First-principles data

Measurements on CoO (Fm-3m) find a work function of 4.6 eV (photoemission spectroscopy). At the GGA-PBEsol level, hexagonal CoO (10-10) (P6_3mc, hexagonal) (4.7 Å thin film) (remark: not the ground state) shows a work function of 5.38 eV.

At the HSE06 hybrid DFT level, cubic MgPdAuZn (110) (F-43m, cubic) (6.6 Å thin film) shows a work function of 4.31 eV.

According to r2SCAN meta-GGA, Sr2Au3Ga (Pmm2) has a lattice constant a of 4.040 Å, a lattice constant b of 4.638 Å and a lattice constant c of 8.073 Å.

According to MS0, monoclinic Cs3BAs2 (C2/c, monoclinic) has a volume of 40.7 Å³ per atom.

According to r2SCAN+SOC, the (110) surface of TaIr4Al5 (P4/mmm) (8.3 Å film) has a density of states within about 0.2 eV of the Fermi level of 0.381 states/eV per atom.

According to HSE06 hybrid DFT, a neutral Sn self-interstitial in tetragonal CaSn2Sb (P4/mmm, tetragonal) (supercell of 32 atoms) has a density of states within about 0.4 eV of the Fermi level of 0.358 states/eV per atom.

At the GGA-PBEsol level, trigonal SrIn2Ge2O8 (P-3, trigonal) (remark: doubtful) shows a hole mass (harmonic mean over directions) of 6.499 m_e.

At the v2-sregTM level, cubic Na (Im-3m, cubic) (remark: doubtful: the k-mesh, or the interpolation on it, may be too coarse) shows a density of states within about 0.4 eV of the Fermi level of 0.544 states/eV per atom.